## LaPt2 on SiGe(001)
r2SCAN with HSE06 band edges results
remark: this method failed its lab check
φ_Bn: 0.55 eV
φ_Bp: 0.48 eV

## SrMoO₄ (112)–Pt (111) interface
r2SCAN+rVV10 with HSE06 band edges results
φ_Bn: 2.14 eV

## Si (100) with a CuS₂ overlayer
r2SCAN with HSE06 band edges results
remark: this method failed its lab check
φ_Bn: 0.16 eV
φ_Bp: 0.96 eV

## hexagonal MoN (101̄0)/hexagonal LaSeF (101̄0) interface
r2SCAN+rVV10 with HSE06 band edges results
remark: this method failed a lab check: a barrier's change between two metals on one substrate
φ_Bn: 0.68 eV
φ_Bp: 1.77 eV